First-principles data

[MACE-MPA-0 (machine-learned potential)] NaGeSb (P3m1, no. 156): mean atomic volume = 27 Å^3/atom
[PBEsol] Cs₂SeI₄ (I4/mmm, no. 139), +1.2% biaxial strain in the (001) plane: lowest zone-centre optic mode frequency (negative when imaginary) = 15.06 1/cm, direction-averaged optical dielectric constant = 3.933, orientationally averaged refractive index in the long-wavelength limit = 1.983
[rVV10] Ti3S5Se (P3m1): calculated VBM–CBM gap = 0.0 eV
[WC] AgAu₃ (I4/mmm, no. 139): mean atomic volume = 17 Å^3/atom
[r2SCAN] Mg₆TeS₅ (Pm, no. 6): formation energy = -1.5 eV/atom
[r2SCAN+D3(BJ)] Cu₂AgPd₃ (P3̄m1, no. 164): formation energy = -0.1 eV/atom
[rev-vdW-DF2] GaCu₂Zr (Fm3̄m, no. 225): density of states within about 0.2 eV of the Fermi energy = 0.303 states/eV per atom, average electron speed at the Fermi level = 7.347 10⁵ m/s
[PBEsol] KRbBr₂ (Fm3̄m, no. 225), on the lattice of RbKCl2 (remark: without LO-TO splitting): highest Γ-point phonon frequency = 121 1/cm
[PET-OMAD-S (machine-learned potential)] B2 ZnSc (remark: without LO-TO splitting): highest Γ-point phonon frequency = 202 1/cm
[MACE-MPA-0+D3(BJ) (machine-learned potential)] RhCaO₆I (P312, no. 149): K0 = 92 GPa
[SOGGA] Hg₃NCl₃ (Pm, no. 6) (remark: doubtful): mean atomic volume = 24 Å^3/atom
[WC] LiSePS (Pm, no. 6) (remark: doubtful: it includes the strain energy of another functional's geometry): formation energy = -0.6 eV/atom
[PBEsol] Na₂Cs₂PoTe (Imma, no. 74): CBM effective mass = 0.20 m₀
[LDA] InAu₂Ti (Fm3̄m, no. 225): calculated VBM–CBM gap = 0.0 eV
[HSE06] TiSeTe (P3m1, no. 156), on the lattice of MnSeTe: density of states within about 0.2 eV of the Fermi energy = 0.227 states/eV per atom, average electron speed at the Fermi level = 2.650 10⁵ m/s
[r2SCAN+D3(BJ)-ATM] sinoite (Si₂N₂O), +1.6% biaxial strain in the (100) plane, other dimensions held: total energy per atom referenced to zero strain = 6.093 meV atom⁻¹, mean in-plane normal stress in the tension-positive convention = 5.198 GPa